DFT results

Q: What does DFT (PBE) give for the (001) facet of galena (PbS) (8.8 Å thick layer)?
A: The computed E_g is 0.99 eV.
Experimentally, bulk PbS (NaCl type, Fm-3m) has a band gap of 0.42 eV (300 K, direct).